| compound | space group | system | functional | remark | result |
|---|---|---|---|---|---|
| ordered YSb0.2As0.8 | #71 | - | GGA-PBEsol | - | formation energy from the elements -1.49 eV atom⁻¹ |
| Hf4SiC2P | P-6m2 | - | PET-OMAD-S (machine-learned potential) | - | Hill-averaged shear modulus GH 109.3 GPa; aggregate Young's modulus Y (VRH) 270.7 GPa; single-crystal elastic constant C11 274.9 GPa; single-crystal elastic constant C12 102.0 GPa; single-crystal elastic constant C13 120.3 GPa; single-crystal elastic constant C33 324.3 GPa |
| Ti2AlN (titanium aluminum nitride) | #194 | [1-100] axis strained uniaxially by -2% | rVV10 | - | density of states within about 0.2 eV of the Fermi energy 0.474 states/eV per atom |
| ordered MgS0.25Se0.75 | #160 | - | MACE-MPA-0 (machine-learned potential) | - | V/N 26.2 Å^3/atom |
| SrZn2GeP | #107 | - | HSE06 | - | computed band gap 0.00 eV |
| Pb3SnS4 (lead tin sulfide) | #12 | - | r²SCAN | without LO-TO splitting | highest optical phonon frequency at Γ 234 cm^-1 |
| Sc2RuCo | P4/mmm | - | r²SCAN | - | basal-plane resistivity due to electron-phonon scattering at 300 K 4.866 μΩ·cm; ρph(300 K) along c 4.083 μΩ·cm; λe-ph 0.121; electronic MFP λe (T = 300 K) 26.96 nm |
| Hf-Ru-Ni compound Hf2Ru3Ni | #166 | - | r²SCAN | - | (ρλ)_c 12.33 10⁻¹⁶ Ω m² |
| Ca2H2BrI | #99 | - | PBEsol+D3(BJ) | doubtful: it relaxed to a cell whose proportions differ from the given one's by over 8% | single-crystal elastic constant C13 30.59 GPa; single-crystal elastic constant C33 39.60 GPa; single-crystal elastic constant C44 34.49 GPa; polycrystalline Poisson's ratio ν (Hill average) 0.225; longitudinal sound velocity vl (polycrystalline) 4.281 km/s; polycrystalline shear wave velocity 2.551 km/s |
| Hg3In3As2PSe3 | #8 | (010) biaxial strain, ε = +4.5% | r2SCAN+D3(BJ)-ATM | - | computed band gap 0.00 eV |
| Mg-Y-Ag compound MgYAg2 | #225 | - | GGA-PBEsol | - | single-crystal elastic constant C44 23.29 GPa; polycrystalline Poisson's ratio ν (Hill average) 0.378; longitudinal sound velocity vl (polycrystalline) 3.896 km/s; polycrystalline shear wave velocity 1.724 km/s; Debye temperature ΘD from the average sound velocity 211.8 K |
| Ca-Cu-Sn compound CaCu2Sn2 | #12 | under uniaxial strain of -1.5% in the [001] direction, other dimensions fixed | HSE06 | - | computed band gap 0.00 eV |
| ordered Ga0.6Al0.4P0.6Sb0.4 | #44 | (001) biaxial strain, ε = -2% | PBE0 | - | computed Eg (direct) 1.712 eV |
| RaS2 | C2/c | -0.8% biaxial strain in the (001) plane | HSE06 | - | unit cell dimension a 9.423 Å; b-axis lattice constant 4.870 Å; cell length c 9.382 Å; mass density 5.059 g/cm3; mean nearest-neighbour distance 2.487 Å; smallest first-neighbour distance of sulfur 2.106 Å |
| Zr-Pt-Ga compound Zr4PtGa | #97 | - | PET-OMat-S (machine-learned potential) | - | single-crystal elastic constant C44 38.22 GPa; polycrystalline Poisson's ratio ν (Hill average) 0.385; longitudinal sound velocity vl (polycrystalline) 4.134 km/s; polycrystalline shear wave velocity 1.788 km/s; Debye temperature ΘD from the average sound velocity 219.9 K |
| ordered BeSnP1.5As0.5 | #5 | (001) biaxial strain, ε = -1.2% | GGA-PBEsol | - | E_strain 2.737 meV atom⁻¹; average in-plane stress (tensile positive) -1.838 GPa |
| MgZn2O3 (magnesium zinc oxide) | #119 | (001) biaxial strain, ε = -1% | r²SCAN | - | unit cell dimension a 3.204 Å; cell length c 13.77 Å; mass density 4.771 g/cm3; mean nearest-neighbour distance 1.966 Å; smallest first-neighbour distance of oxygen 1.958 Å; longest O–neighbour distance in the first coordination sphere 1.980 Å |
| CaZnAsN | #129 | at the lattice parameters of CaNiAsN | LDA | - | computed band gap 0.00 eV |
| Ti4W | I4/m | - | GGA-PBEsol | - | K0 131 GPa |
| Hf-V-W compound HfV4W | #216 | - | GGA-PBEsol | - | lowest zone-center optical phonon frequency (negative if imaginary) 145.4 cm^-1 |
| InCdBiBr6 | P312 | - | PET-OMAD-S (machine-learned potential) | - | K0 18 GPa |
| CdZn5S4Se2 | P3m1 | at 2 GPa | GGA-PBEsol | - | ε(0) 9.3 |
| Al2GeS | I-42d | -0.5% biaxial strain in the (110) plane | GGA-PBEsol | - | V/N 21.7 Å^3/atom |
| YIn4As5 (yttrium indium arsenide) | #119 | - | r²SCAN | - | V/N 29.6 Å^3/atom |
| Pb3MgSe2Te2 | R3m | - | HSE06 | without LO-TO splitting | highest optical phonon frequency at Γ 214 cm^-1 |
| ordered Mg0.2Hg0.8S0.8Se0.2 | #160 | - | HSE06 | - | V/N 26.0 Å^3/atom |
| Sr2SbSnAs | P21/m | - | GGA-PBEsol | - | Debye temperature ΘD from the average sound velocity 166.6 K |
| CuAl2-type Ta2Ni | - | (001) biaxial strain, ε = +3% | EAM (force field) | without LO-TO splitting | highest optical phonon frequency at Γ 326 cm^-1 |
| Ca2CdSO6 | #148 | - | B1WC | - | computed Eg (direct) 4.050 eV |
| W-Mo compound W5Mo | #164 | - | GGA-PBEsol | - | V/N 15.6 Å^3/atom |
| ordered Cd0.625Hg0.375S | #156 | - | r²SCAN | - | lowest zone-center optical phonon frequency (negative if imaginary) 15.82 cm^-1 |
| BaSrScNbO6 | #8 | biaxially strained by +1% in the (001) plane, cell otherwise fixed | RS-DDH | - | computed Eg (direct) 4.787 eV |